formula & system & functional & spin-up minus spin-down electron count in the atom's Voronoi cell [electrons] & s-projected spin magnetization within the atom's PAW sphere [electrons] & d-projected spin magnetization within the atom's PAW sphere [electrons] \\
\hline
Si (elemental silicon) & complex of chlorine in an interstitial position and substitutional sulfur ($\mathrm{Cl_{i}}$–$\mathrm{S_{Si}}$), charge 0, spin 1/2, about Cs symmetry, nucleus: Si with 4 Si at 2.35 to 2.36 Å, 3.4 Å from the atom with the most spin & hybrid DFT (HSE06) & 0.026 & 0.004 & 0.003 \\